Computed values

RPBE//rev-vdW-DF2 run on reaction cyclo[C(CH(CH3)2)CHCH2C(CH3)CHCH]* → cymene* + H* on Ru(0001), cymene: p-cymene (remark: not checked against measurements) finished: ΔrE for separately adsorbed species = -0.63 eV
RPBE//rev-vdW-DF2 run on the reaction CH2C(O)CHC(C)O* + O* → CHC(O)CHC(C)O* + OH* on Mo(111) (remark: not checked against measurements) finished: ΔrE for separately adsorbed species = 0.56 eV